Calculated properties

According to PBEsol, In2SbGaAlAs5 (space group Cm) (+4.5% uniaxial strain along [001]) has an energy relative to the unstrained structure of 8.658 meV per atom and a uniaxial stress (tension positive) of 2.474 GPa.
According to r2SCAN, Ga2CS (space group I-42d, #122) (-3.6% biaxial strain in (100), no Poisson relaxation) (remark: doubtful: two programs disagree under PBEsol) has an energy relative to the unstrained structure of 36.77 meV per atom.
At the r2SCAN level, TiZnO3 (space group P-1, #2) (+2% biaxial strain in (001), no Poisson relaxation) shows an energy relative to the unstrained structure of 6.672 meV per atom and an average of the two in-plane principal stresses (tension taken as positive) of 3.677 GPa.
At the PBEsol level, SnCu2BeTe4 (space group I-4, #82) ([100] axis strained uniaxially by -2.4%) shows an energy relative to the unstrained structure of 2.153 meV per atom and a uniaxial stress (tension positive) of -1.062 GPa.
According to PBEsol, In4AlP4Sb (space group Imm2) (-0.75% uniaxial strain along [010]) has an energy relative to the unstrained structure of 0.392 meV per atom and a uniaxial stress (tension positive) of -0.648 GPa.
At the r2SCAN level, Ga4N3As (space group P3m1) (+3% biaxial strain in the (10-10) plane, other dimensions held) (remark: doubtful) shows an energy relative to the unstrained structure of 22.87 meV per atom.
At the PET-MAD-S 1.6 (machine-learned potential) level, ScAg2BO4 (space group I-4, #82) (strained +1.2% in shear between [100] and [001]) shows an energy relative to the unstrained structure of -0.045 meV per atom and a tangential stress of 0.054 GPa.
According to LDA, Sc3AsS2Se4 (space group Cm, #8) ([010] axis strained uniaxially by +0.75%) has an energy relative to the unstrained structure of 0.412 meV per atom and a uniaxial stress (tension positive) of 0.824 GPa.
According to r2SCAN, ordered Hf0.5Zr0.5O2 (space group P-4m2, #115) (strained +3% in shear between [001] and [110]) has an energy relative to the unstrained structure of 0.673 meV per atom and a tangential stress of 0.673 GPa.
At the r2SCAN level, B1 AlN (biaxially strained by -1.2% in the (001) plane) shows an energy relative to the unstrained structure of 4.174 meV per atom and an average of the two in-plane principal stresses (tension taken as positive) of -6.729 GPa.
According to rev-vdW-DF2, SnC (space group P42/mnm) (+0.5% uniaxial strain along [001]) has an energy relative to the unstrained structure of 0.293 meV per atom and a uniaxial stress (tension positive) of 1.150 GPa.
According to r²SCAN+rVV10, 2H-MoTe2 ([1-100] axis strained uniaxially by -1%) has an energy relative to the unstrained structure of 0.980 meV per atom and a uniaxial stress (tension positive) of -1.223 GPa.
At the LDA level, In3GaTeS3 (space group Pm) (+1.5% biaxial strain in the (001) plane) shows an energy relative to the unstrained structure of 2.127 meV per atom and an average of the two in-plane principal stresses (tension taken as positive) of 1.012 GPa.
At the PET-OMat-S (machine-learned potential) level, In2YCsI4Br2 (space group P1, #1) (under uniaxial strain of +2% in the [001] direction, other dimensions fixed) shows an energy relative to the unstrained structure of 0.753 meV per atom and a uniaxial stress (tension positive) of 0.243 GPa.
According to PBEsol, TiPbF6 (space group Fm-3m, #225) ([001] axis strained uniaxially by +3%) has an energy relative to the unstrained structure of 6.223 meV per atom and a uniaxial stress (tension positive) of 3.020 GPa.
At the r2SCAN level, CsHF (space group C2/m, #12) ([100] axis strained uniaxially by +0.75%) (remark: doubtful) shows an energy relative to the unstrained structure of 0.164 meV per atom and a uniaxial stress (tension positive) of 0.289 GPa.
At the SevenNet-l3i5 (machine-learned potential) level, Ni2FeMn3 (space group P4/mmm, #123) (biaxially strained by +1.5% in the (110) plane) shows an energy relative to the unstrained structure of 6.588 meV per atom and an average of the two in-plane principal stresses (tension taken as positive) of 5.926 GPa.
According to PET-OMat-S (machine-learned potential), ordered Hg0.5Zn0.5SnSb2 (space group I-4, #82) (strained +4.5% in shear between [110] and [001]) has an energy relative to the unstrained structure of 5.163 meV per atom and a tangential stress of 1.094 GPa.
According to MACE-MPA-0 (machine-learned potential), ordered Sr0.5Ca0.5RuSi0.25Ge0.75 (space group I4mm, #107) (biaxially strained by +2.4% in the (001) plane) has an energy relative to the unstrained structure of 11.55 meV per atom and an average of the two in-plane principal stresses (tension taken as positive) of 3.513 GPa.
At the PBEsol level, ScTlF6 (space group R-3, #148) ([0001] axis strained uniaxially by +3.6%) shows an energy relative to the unstrained structure of 1.925 meV per atom and a uniaxial stress (tension positive) of 1.179 GPa.
At the r2SCAN level, Li10N3Br (space group P-6m2, #187) (biaxially strained by -1% in the (0001) plane) shows an energy relative to the unstrained structure of 1.576 meV per atom and an average of the two in-plane principal stresses (tension taken as positive) of -1.348 GPa.
According to r2SCAN, ordered In0.25Al0.75As (space group P-43m, #215) (under uniaxial strain of +1.6% in the [001] direction, other dimensions fixed) has an energy relative to the unstrained structure of 2.041 meV per atom and a uniaxial stress (tension positive) of 1.702 GPa.
According to HSE12s, SnAg5 (space group R32, #155) (biaxially strained by +3.6% in the (10-10) plane) has an energy relative to the unstrained structure of 10.25 meV per atom and an average of the two in-plane principal stresses (tension taken as positive) of 3.235 GPa.
According to Stillinger-Weber (force field), 8H-ZnS (space group P63mc, #186) (biaxially strained by -2.4% in the (10-10) plane) has an energy relative to the unstrained structure of 8.574 meV per atom and an average of the two in-plane principal stresses (tension taken as positive) of -3.220 GPa.